DFT results

orthorhombic Zn<sub>9</sub>Pd<sub>2</sub>La<sub>3</sub> (Immm) was studied in DFT-r2SCAN, where its reflectance at 450 nm equals 58 %, its reflectance at 550 nm equals 59 %, its reflectance at 633 nm equals 63 % and its reflectance at 650 nm equals 63 %.